Calculated properties

When mitrofanovite Pt₃Te₄ (temperature: 300 K) is calculated with r2SCAN+rVV10 (remark: metallic, and in good metals electrons carry most of the heat; the lattice part leaves out scattering by electrons, so may be too high), the r²SCAN Wiedemann-Franz electronic thermal conductivity κ_el at 300 K is 39 W m-1 K-1, the phononic part of the thermal conductivity is 10 W m-1 K-1, the monoisotopic lattice thermal conductivity is 10 W m-1 K-1, the lattice thermal conductivity κ_L for 100 nm grains is 6.1 W m-1 K-1, the lattice contribution to the thermal diffusivity is 6.0 mm²/s, the constant-volume volumetric heat capacity ρc_v is 1.69 MJ/(m³ K) and the heat-capacity-weighted anharmonic phonon linewidth as a percentage of frequency is 0.48.
We ran DFT (r2SCAN) on Fe3C-type Pt₃Si (temperature: 300 K) (remark: metallic, and in good metals electrons carry most of the heat; the lattice part leaves out scattering by electrons, so may be too high) and found that its electronic contribution to the thermal conductivity at 300 K (Wiedemann–Franz law) is 20 W m-1 K-1, its phononic part of the thermal conductivity is 1.0 W m-1 K-1, its monoisotopic lattice thermal conductivity is 1.0 W m-1 K-1, its lattice thermal conductivity κ_L for 100 nm grains is 0.96 W m-1 K-1, its lattice contribution to the thermal diffusivity is 0.40 mm²/s, its constant-volume volumetric heat capacity ρc_v is 2.62 MJ/(m³ K) and its heat-capacity-weighted anharmonic phonon linewidth as a percentage of frequency is 4.5.
When Ta3AlC2 (P63/mmc) (at 300 K) is calculated with DFT (r2SCAN) (remark: metallic, and in good metals electrons carry most of the heat; the lattice part leaves out scattering by electrons, so may be too high), the electronic contribution to the thermal conductivity at 300 K (Wiedemann–Franz law) is 28 W m-1 K-1, the phononic part of the thermal conductivity is 40 W m-1 K-1, the monoisotopic lattice thermal conductivity is 41 W m-1 K-1, the lattice thermal conductivity κ_L for 100 nm grains is 19 W m-1 K-1, the lattice contribution to the thermal diffusivity is 17 mm²/s, the constant-volume volumetric heat capacity ρc_v is 2.44 MJ/(m³ K) and the heat-capacity-weighted anharmonic phonon linewidth as a percentage of frequency is 0.28.
When tetragonal Nb₄N₅ (I4/m, No. 87) (temperature: 300 K) is calculated with DFT (r2SCAN) (remark: metallic, and in good metals electrons carry most of the heat; the lattice part leaves out scattering by electrons, so may be too high), the electronic contribution to the thermal conductivity at 300 K (Wiedemann–Franz law) is 6.7 W m-1 K-1, the phononic part of the thermal conductivity is 15 W m-1 K-1, the monoisotopic lattice thermal conductivity is 15 W m-1 K-1, the lattice thermal conductivity κ_L for 100 nm grains is 8.4 W m-1 K-1, the lattice contribution to the thermal diffusivity is 5.4 mm²/s, the constant-volume volumetric heat capacity ρc_v is 2.76 MJ/(m³ K) and the heat-capacity-weighted anharmonic phonon linewidth as a percentage of frequency is 0.92.
When orthorhombic Ti₂Pd₃ (Cmcm, No. 63) (temperature: 300 K) is calculated with DFT (r2SCAN) (remark: metallic, and in good metals electrons carry most of the heat; the lattice part leaves out scattering by electrons, so may be too high), the electronic contribution to the thermal conductivity at 300 K (Wiedemann–Franz law) is 15 W m-1 K-1, the phononic part of the thermal conductivity is 2.5 W m-1 K-1, the monoisotopic lattice thermal conductivity is 2.6 W m-1 K-1, the lattice thermal conductivity κ_L for 100 nm grains is 2.2 W m-1 K-1, the lattice contribution to the thermal diffusivity is 0.99 mm²/s, the constant-volume volumetric heat capacity ρc_v is 2.55 MJ/(m³ K) and the heat-capacity-weighted anharmonic phonon linewidth as a percentage of frequency is 2.2.
We ran DFT (r2SCAN) on D88 Zr₅Si₃ (temperature: 300 K) (remark: metallic, and in good metals electrons carry most of the heat; the lattice part leaves out scattering by electrons, so may be too high) and found that its electronic contribution to the thermal conductivity at 300 K (Wiedemann–Franz law) is 19 W m-1 K-1, its a-axis lattice thermal conductivity is 12 W m-1 K-1, its lattice contribution to the b-axis thermal conductivity is 12 W m-1 K-1 and its LTC along the c-axis is 17 W m-1 K-1. In the lab, it shows a thermal conductivity of 12.1 W/(m K) (293 K).
We ran DFT (r2SCAN) on cubic Ti₇NbN₈ (Fm3̄m, No. 225) (temperature: 300 K) (remark: metallic, and in good metals electrons carry most of the heat; the lattice part leaves out scattering by electrons, so may be too high) and found that its electronic contribution to the thermal conductivity at 300 K (Wiedemann–Franz law) is 27 W m-1 K-1, its phononic part of the thermal conductivity is 34 W m-1 K-1, its monoisotopic lattice thermal conductivity is 36 W m-1 K-1, its lattice thermal conductivity κ_L for 100 nm grains is 14 W m-1 K-1, its lattice contribution to the thermal diffusivity is 11 mm²/s, its constant-volume volumetric heat capacity ρc_v is 3.22 MJ/(m³ K) and its heat-capacity-weighted anharmonic phonon linewidth as a percentage of frequency is 1.2.
We ran DFT (r2SCAN) on orthorhombic Ti₂S (Pnnm, No. 58) (temperature: 300 K) (remark: metallic, and in good metals electrons carry most of the heat; the lattice part leaves out scattering by electrons, so may be too high) and found that its κ_e at 300 K (Wiedemann–Franz, PBEsol) is 8.7 W m-1 K-1, its a-axis lattice thermal conductivity is 8.0 W m-1 K-1, its lattice contribution to the b-axis thermal conductivity is 7.3 W m-1 K-1 and its LTC along the c-axis is 18 W m-1 K-1.